Simulation summary

tetragonal NbWMo in I4mm, #107
functional: r2SCAN
mean Bader charge on niobium atoms: 0.68 e
mean Bader charge on tungsten atoms: -0.44 e
mean Bader charge on molybdenum atoms: -0.24 e

orthorhombic CsSrBr3 (cesium strontium bromide) in Pnma, #62
functional: r2SCAN+rVV10
Sr NQCC (absolute value): 4.08 MHz
highest nuclear quadrupole resonance frequency of strontium: 0.643 MHz

monoclinic PdSbTe4 in P2/m, #10
functional: r2SCAN+rVV10
mean Bader charge on palladium atoms: -0.13 e
mean Bader charge on antimony atoms: 0.51 e
mean Bader charge on tellurium atoms: -0.10 e

orthorhombic AgAuSe in Cmcm, #63
functional: r2SCAN shifted to the HSE06 gap
refractive index extrapolated to infinite wavelength: 2.95
clamped-ion dielectric permittivity ε(∞): 8.72
589 nm refractive index: 3.39
long-wavelength birefringence: 0.088
Δn at 589 nm: 0.111
E_onset (direct absorption, α = 1/μm): 1.21 eV